First-principles data

| Compound | Case | Theory | Remark | Result |
|---|---|---|---|---|
| bare a-HfO₂ | reaction Mo(PhEt)2 → Mo(PhEt)* + PhEt (Mo(PhEt)2 = bis(ethylbenzene)molybdenum), 1.19 nm² periodic slab model | ωB97M-V//r2SCAN+rVV10 | not checked against measurements; its electronic state is in doubt; one patch of a glass that a learned potential made | reaction energy (from the separated reactants to the separated products) -0.77 eV |
| clean TiN (100) facet | reaction Mo(CO)6 → Mo(CO)5* + CO* at a full inhibitor layer of pyrrole (bound by pyrrole → C4H4N* + ½ H2; 3.9 per nm²), surface cell area 1.78 nm², p = 10 Pa | transition-state theory on r2SCAN+rVV10 | not checked against measurements; from a constrained structure, not a true saddle; the inhibitors move aside, over an unknown barrier; the product can fall back, so it assumes a further step that takes 1 s; with estimated vibrations | log10 of the net rate per site in s⁻¹, ignoring competing reactions (150 °C) -21.5; log10 of the net rate per site in s⁻¹, ignoring competing reactions (250 °C) -18.3; log10 of the net rate per site in s⁻¹, ignoring competing reactions (350 °C) -17.8 |
| bare W(110) surface | reaction Hf(NMe2)4 → C8H23HfN4* + H* (by C-H scission; Hf(NMe2)4 = tetrakis(dimethylamido)hafnium) at a full inhibitor layer of (tert-butyl)(dimethylamino)dimethylsilane (bound by SiMe2(tBu)(NMe2) → SiC8H20N* + ½ H2; 2.0 per nm²), less one molecule per cell,, 1.48 nm² periodic slab model | rev-vdW-DF2//r2SCAN+rVV10 | not checked against measurements; an unconfirmed saddle | transition-state energy (relative to the separated reactants) -0.36 eV; activation barrier (from the adsorbed state) 0.35 eV; shift of the transition-state energy by the inhibitor (inhibited less uninhibited surface, each at its best site) 2.68 eV |
| a-SiO₂ (4.1 OH/nm²) | H2 adsorbed on a full inhibitor layer of butanoic acid (bound by nPrCOOH + OH* → C4H7O2* + H2O; 3.4 per nm²), 1.45 nm² periodic slab model | optB88-vdW//r2SCAN+rVV10 | r2SCAN+rVV10 missed its lab check on layers' densities and losses; one patch of a glass that a learned potential made; the slab has a lower form | molecular adsorption energy (negative if bound) -0.17 eV |
| bare Ru(0001) surface | reaction C6H9* + H2O → BuCCH + OH* at a full inhibitor layer of 1-hexyne (bound by BuCCH → C6H9* + ½ H2; 6.3 per nm²), surface cell area 1.57 nm², p = 10 Pa | transition-state theory on r2SCAN+rVV10 | this method missed its lab check on layers' densities and losses; other bonds change too | Arrhenius activation energy of desorption of the gaseous product (250 °C) 1.85 eV; log10 of the prefactor of desorption of the gaseous product in s⁻¹ (250 °C) 20.1; log10 of the rate constant of desorption of the gaseous product in s⁻¹ (250 °C) 2.3 |
| bare Cu(111) surface | reaction [C4H9S]* + AlH3(NMe3) → [C4H9S]AlH3* + NMe3 (AlH3(NMe3) = trihydrido(trimethylamine)aluminium) at a full inhibitor layer of butanethiol (bound by BuSH → C4H9S* + ½ H2; 6.1 per nm²), surface cell area 1.48 nm², p = 10 Pa | transition-state theory on r2SCAN+rVV10 | not checked against measurements; a higher saddle may lie on the way; with estimated vibrations | log10 of the prefactor of the reaction from the adsorbed state in s⁻¹ (250 °C) 12.3; log10 of the rate constant of the reaction from the adsorbed state in s⁻¹ (250 °C) -10.9 |